Simulation summary

Within DFT-PBE, Zr2Ag (I4/mmm) is found to have a density of states within about 0.2 eV of the Fermi level of 0.629 states/eV per atom and a mean Fermi velocity of 4.060 10⁵ m/s. trigonal platinum dibismuthide (P31m) (biaxially strained by -3% in the (0001) plane) was studied in DFT (r2SCAN), where its density of states within about 0.2 eV of the Fermi level equals 0.316 states/eV per atom. Within optB88-vdW, PtHgSeTe (P4/mmm) is found to have a density of states within about 0.2 eV of the Fermi level of 0.542 states/eV per atom and a mean Fermi velocity of 8.323 10⁵ m/s. Within rSCAN, rhombohedral WTaCSi (R3m) is found to have a density of states within about 0.2 eV of the Fermi level of 0.697 states/eV per atom and a mean Fermi velocity of 4.340 10⁵ m/s.